Calculated properties

With PBEsol + Landauer transport, we obtain for the hcp Ru(0001) / Pnma Ru2Si(010) junction (listed from the bottom up, matched at 12:2 surface cells, strained by up to 2.6%, each crystal's close-packed rows turned from the last one's by 5°) (remark: the same calculation in r2SCAN missed its lab check on sharp joins of pure metals; an idealized interface) a specific resistance of 1.12 fΩ m², a mean electron reflection probability (incident from the lower Ru) of 70.4 %, a mean electron reflection probability (incident from the upper Ru2Si) of 39.9 % and a Landauer conductance per area of 0.4907 ×10¹⁵ S/m².
Calculations on PH3 adsorbed on α-cristobalite SiO2(101) with 2.4 OSiMe3 and 2.4 OH per nm² (coverage 0.61 per nm², intact) with RPBE-D3//r2SCAN+rVV10 (remark: not checked against measurements; one of several forms of this termination) yield an adsorption energy (negative if bound) of -0.28 eV.
With rev-vdW-DF2, we obtain for an ordered monolayer of the amine C12H27N (R-NH2 → RNH2*, R = dodecyl) on adsorbate-free Ru(0001) surface (surface density 5.29 molecules per nm², 1 in each cell) (remark: not checked against measurements) a reaction energy per molecule (from the uncoated surface and the gas, negative if favourable) of -1.92 eV, a reaction energy per area (from the uncoated surface and the gas, negative if favourable) of -10.1 eV/nm² and a work function of the uncoated surface of 5.35 eV.
With PBEsol + transition-state theory with r2SCAN vibrations, we obtain for Cu2Al3 (P-3m1) (0.2 at% Al above stoichiometry) (remark: the same calculation in r2SCAN missed its lab check on diffusion in compounds; a lower path may exist) a Arrhenius activation energy at 300 °C of the net-transport (not tracer) diffusivity of Cu (along c) of 1.38 eV, a log10 of the net-transport (not tracer) diffusivity of Cu in cm²/s at 100 °C (along c) of -20.2, a log10 of the net-transport (not tracer) diffusivity of Cu in cm²/s at 300 °C (along c) of -13.8 and a log10 of the net-transport (not tracer) diffusivity of Cu in cm²/s at 400 °C (along c) of -12.0.
With RPBE//r2SCAN+rVV10, we obtain for the removal of one surface atom as SiCl4(g) on initially clean Si(100)-p(2×2) with buckled dimers after adsorption of 6.8 Cl atoms per nm² (surface area of 1.18 nm² per cell) (remark: not checked against measurements; an upper bound) a removal energy (at the easiest site found, with any ligands taken from the surface) of 4.31 eV.
Calculations on a Hf atom (bonded to 6 O at 2.01 to 2.66 Å and 1 W at 2.92 Å; 2.5 Å into the amorphous HfO2 from the electrode's outer plane) in a stack of amorphous HfO2 between W(110) electrodes with 6.2 more O per nm² with LAK ΔSCF on r2SCAN geometries (remark: atoms' shifts narrowly missed their lab check; one small model of the interface; the stack has a lower, rebuilt form; a final state screened by an electron from the metal, up to 1 eV under the poorly screened one; the oxide's binding energies are probably too high) yield a difference of the Hf 4f binding energy from that of gaseous HfF4 (the solid's counted from the Fermi level, and the gas's from the vacuum level) of -8.85 eV.
With r2SCAN+rVV10, we obtain for an orthorhombic (Pca2_1) HfO2(001) ferroelectric capacitor with Ta-terminated TaN(111) electrodes at zero bias (single-domain slab with 8 cation planes, rock-salt-structured TaN strained to match it, abrupt contacts, P = 0 for cubic fluorite) (remark: the same calculation in HSE06 missed its lab check; an electrode reconstructed) an electron barrier (interface that the polarization points away from) of 1.27 eV, an electron barrier (interface that the polarization points toward) of 1.94 eV, a hole barrier (interface that the polarization points away from) of 3.73 eV and a hole barrier (interface that the polarization points toward) of 3.06 eV.
Calculations on the H-Mg pair (H(i)–Mg(Zr)) in monoclinic zirconia (charge -1, C1 symmetry, local vibrational mode: the highest of 2, mainly a stretch of O-H) with r2SCAN (remark: rough, as the stretch pulls hard on its neighbours) yield an isotope shift of the harmonic wavenumber (D in place of the defect's H) of -881.2 cm-1, a harmonic H/D wavenumber ratio (D in place of the defect's H) of 1.372 and an isotope shift of the harmonic wavenumber (¹⁸O in place of ¹⁶O at an O 0.99 Å from the defect's H) of -10.9 cm-1.
With ωB97M-V//ωB97X-D3(BJ), we obtain for the gas-phase dissociation Ru(allyl)2(cod)⁺ → Ru(allyl)2 + cod⁺ (cod: 1,5-cyclooctadiene) (remark: not checked against measurements; a ground state's spin is unsure) a dissociation energy at 0 K of 4.06 eV.
Calculations on the oxidation of the Si–H bond in Si(OH)3-H by H2O2 in aqueous solution (alternative path (not the lowest found) via multi-step oxidation, 3 extra explicit waters, 1 M etchant) with LC-ωPBE-D3(BJ)/SMD//B3LYP-D4 (remark: this method missed its lab check) yield a Gibbs energy barrier at 25 °C (largest rise from the reactants or any minimum reached first) of 153.8 kJ/mol.
With PBEsol ΔSCF on r2SCAN+rVV10 geometries, we obtain for a C atom (bonded to H and 2 C, and to Mo of the surface) of intact adsorbed CoCp2 on bare Mo(110) slab (coverage 0.89 × 10¹⁴ cm⁻²) (remark: its lab check passed, but had no case like this; partly dissociated, with a bond stretched by over 18%) a core-level C 1s binding energy (from the Fermi level, calibrated to one measured line) of 283.88 eV.
Calculations on hydrogen interstitial defect in amorphous In-Ga-Zn oxide of metal composition In:Ga:Zn = 3:2:1 (realization no. 1 of the 174-atom cell) with DD-PBE0 + transition-state theory with r2SCAN prefactors (remark: a learned potential made the glass; the activation energy is too high, to judge by measurements) yield a log10 of the defect's diffusivity in cm²/s (charge +1, at 100 °C) of -18.2, a log10 of the defect's diffusivity in cm²/s (charge +1, at 200 °C) of -14.7, a log10 of the defect's diffusivity in cm²/s (charge +1, at 300 °C) of -12.4 and a log10 of the defect's diffusivity in cm²/s (charge +1, at 400 °C) of -10.8.